Calculations on the gas-phase reaction SiH3OH → SiH2O + H2 with CCSD(T)//PBE0-D3(BJ) (remark: the same calculation in ωB97M-V missed its lab check on main-group barriers) yield an enthalpy barrier at 298 K for one step of 274.8 kJ mol⁻¹. With PW6B95-D3(BJ)//ωB97X-D3(BJ), we obtain for the oxo-transfer reaction WO<sub>2</sub>Cl<sub>2</sub> + CO → WOCl<sub>2</sub> + CO<sub>2</sub> in the gas phase (remark: the same calculation in ωB97M-V missed its lab check on activation energies; strong spin-orbit coupling is left out) a transition-state enthalpy relative to the separated reactants at 298 K for the triplet pathway of 285.0 kJ mol⁻¹. Calculations on the gas-phase reaction SiH3(NMe2) + H2O → SiH3(OH) + HNMe2 with CCSD(T)//PBE0-D3(BJ) (remark: not checked against measurements; the barrier from the reactants' complex may be much higher) yield a single-step enthalpy of the transition state relative to separated reactants at 298 K of 66.5 kJ mol⁻¹. Calculations on the gas-phase reaction HfCp2Cl2 + SiH(OSiH3)3 → Hf(Si(OSiH3)3)Cp2Cl + HCl (second reactant: a molecular model of a hydride; surface modeled: silica) with PW6B95-D3(BJ)//ωB97X-D3(BJ) (remark: not checked against measurements) yield an enthalpy of the singlet transition state relative to the separated reactants at 298 K of 179.4 kJ mol⁻¹. With ωB97M-V//PBE0-D3(BJ), we obtain for the gas-phase reaction TaI5 + H2 → TaHI4 + HI (remark: not checked against measurements) a single-step enthalpy of the transition state relative to separated reactants at 298 K of 86.5 kJ mol⁻¹, a G<sub>TS</sub> − ΣG(separated reactants) at 298 K and 1 bar, one step of 122 kJ mol⁻¹, a G<sub>TS</sub> − ΣG(separated reactants) at 500 K and 1 bar, one step of 148 kJ mol⁻¹ and a G<sub>TS</sub> − ΣG(separated reactants) at 700 K and 1 bar, one step of 174 kJ mol⁻¹. With PW6B95-D3(BJ)//ωB97X-D3(BJ), we obtain for the gas-phase reaction HfCp2Cl2 + Si(NH2)4 → Hf(NHSi(NH2)3)CpCl2 + CpH (second reactant: a molecular model of an amino group; surface modeled: silicon nitride) (remark: not checked against measurements; another of the model's groups binds in the highest saddle, which may lie too low) an enthalpy of the singlet transition state relative to the separated reactants at 298 K of 67.4 kJ mol⁻¹. Calculations on the ZrCl<sub>3</sub> + HCl abstraction channel of the gas-phase H + ZrCl<sub>4</sub> reaction with r2SCAN-D4//ωB97X-D3(BJ) (remark: the same calculation in ωB97M-V missed its lab check on activation energies; the saddle lies below the separated products) yield an enthalpy of the doublet transition state relative to the separated reactants at 298 K of 39.7 kJ mol⁻¹. With PBE0-D3(BJ)//ωB97X-D3(BJ), we obtain for the gas-phase protolysis RuCp2 + HCl → RuCpCl + CpH (remark: the same calculation in ωB97M-V missed its lab check on activation energies; the saddle lies below the separated products) an enthalpy of the singlet transition state relative to the separated reactants at 298 K of 143.4 kJ mol⁻¹. With r2SCAN-D4//PBE0-D3(BJ), we obtain for the gas-phase reaction Si(OMe)4 + HF → SiF(OMe)3 + MeOH (remark: not checked against measurements; the barrier from the reactants' complex may be much higher) a single-step enthalpy of the transition state relative to separated reactants at 298 K of 41.5 kJ mol⁻¹. Calculations on the gas-phase reaction SiBr(CH3)3 → Si(CH2)(CH3)2 + HBr with ωB97M-V//PBE0-D3(BJ) (remark: this method missed its lab check on main-group barriers; the saddle lies below the separated products) yield an enthalpy barrier at 298 K for one step of 302.5 kJ mol⁻¹. With ωB97M-V//PBE0-D3(BJ), we obtain for the gas-phase reaction Zn(OEt)2 + H2S → Zn(OEt)(SH) + EtOH (remark: not checked against measurements; the reactants first form a complex; the barrier from the reactants' complex may be much higher) a single-step enthalpy of the transition state relative to separated reactants at 298 K of -16.4 kJ mol⁻¹, a G<sub>TS</sub> − ΣG(separated reactants) at 298 K and 1 bar, one step of 29 kJ mol⁻¹, a G<sub>TS</sub> − ΣG(separated reactants) at 500 K and 1 bar, one step of 61 kJ mol⁻¹ and a G<sub>TS</sub> − ΣG(separated reactants) at 700 K and 1 bar, one step of 92 kJ mol⁻¹. Calculations on the gas-phase reaction SiMe3Cl + H2O → SiMe3(OH) + HCl with ωB97M-V//PBE0-D3(BJ) in PySCF (remark: not checked against measurements; the barrier from the reactants' complex may be much higher) yield a single-step enthalpy of the transition state relative to separated reactants at 298 K of 100.0 kJ mol⁻¹. With PBE0-D3(BJ)//ωB97X-D3(BJ), we obtain for the gas-phase reaction Al(CH3)3 + HOSiH2OSiH2OH → Al(OSiH2OSiH2OH)(CH3)2 + CH4 (second reactant: a molecular model of a pair of neighbouring silanols; surface modeled: silica) (remark: not checked against measurements; a proton relay through the neighboring OH wasn't searched, and can be far lower) an enthalpy of the singlet transition state relative to the separated reactants at 298 K of -35.3 kJ mol⁻¹. With ωB97M(2)//PBE0-D3(BJ), we obtain for the gas-phase reaction Ti(iPr)(OMe)3 → TiH(OMe)3 + propene (remark: not checked against measurements) a one-step enthalpic barrier at 298 K of 147.4 kJ mol⁻¹. With PBE0-D3(BJ), we obtain for the gas-phase reaction InMe2(NHEt) → InHMe2 + HN=CHMe (remark: not checked against measurements) a one-step enthalpic barrier at 298 K of 124.0 kJ mol⁻¹ and a one-step entropy change on activation at 298 K and 1 bar of -17 J/(mol K). With PBE0-D3(BJ)//ωB97X-D3(BJ), we obtain for gas-phase ligand exchange between Co(CH<sub>2</sub>CHCH<sub>2</sub>)(CO)<sub>3</sub> and SiH<sub>2</sub>Cl<sub>2</sub> to form CoCl(CO)<sub>3</sub> and SiH<sub>2</sub>ClCH<sub>2</sub>CHCH<sub>2</sub> (remark: not checked against measurements) a transition-state enthalpy relative to the separated reactants at 298 K for the triplet pathway of 114.8 kJ mol⁻¹.